Simulation summary

Within PBE, YTl2NaF6 [Fm-3m, no. 225] is found to have a formation enthalpy of -2.90 eV atom⁻¹.